[r²SCAN-L] Pb6SSe3Te2 (Pmm2, #25), Bi-on-Pb substitution (site 1 of 6), 1 in 24 (remark: doubtful: it includes the strain energy of another functional's geometry): substitution energy = 0.92 eV
[DFT (PBEsol)] Ti6Pt7Al16 (Fm-3m), Pd substituting for Pt (site 1 of 2), 1 in 7: substitution energy = 0.66 eV
[r²SCAN+rVV10] CsCl-type cobalt monosilicide, Ta-on-Co substitution, 1 in 16 (remark: doubtful): substitution energy = 1.66 eV
[WC] In2Ga3PAs4 (Cm, #8), Sn-on-In substitution (next to 3 As and 1 P), 1 in 6 (remark: doubtful: it includes the strain energy of another functional's geometry): substitution energy = 0.94 eV
[optB88-vdW] orthorhombic magnesium germanium nitride (Pna2_1, #33), Si-on-N substitution (site 2 of 2), 1 in 16 (remark: doubtful: it includes the strain energy of another functional's geometry): substitution energy = 4.82 eV
[r²SCAN+D3(BJ)-ATM] Ca2OsInO6 (P21/c), Al substituting for In, 1 in 4 (remark: not the ground state): substitution energy = -3.16 eV
[AM05] InGaAl2N4 (I-42m, #121), Si-on-Al substitution, 1 in 8 (remark: doubtful: it includes the strain energy of another functional's geometry): substitution energy = 1.55 eV
[HSE06 hybrid DFT] Ta10Ge7 (P-31m), Zn substituting for Ge (6-fold site), 1 in 14: substitution energy = 0.88 eV